Calculated properties

- self-supporting (101)-cut sheet of tetragonal anatase (I41/amd) TiO$_{2}$ made up of 6 layers of cations, 2 Nd_Ti and 1 V_O in a bare 2×1 cell of 39 Å², dopants in the first subsurface cation layer: r2SCAN+rVV10 (remark: not checked against measurements; includes a move of the O vacancy to the surface) mean effective coordination number of Nd 6.0, mean bond length of Nd 2.388 Å, mean Bader charge of Nd 2.24 e, shortest distance from Nd to Nd 3.98 Å, shortest distance from Nd to O vacancy 5.24 Å, mean change in the bond vectors far from the dopants 0.04 Å